Computed values

compound, space group, method, remark, enthalpy of mixing ΔH_mix from the I4/mmm end members TaCoNi2 and TaFeNi2 [meV/atom]
Ta2FeCoNi4, Cmmm, PBEsol+SOC, doubtful: it includes the strain energy of another functional's geometry, 5.908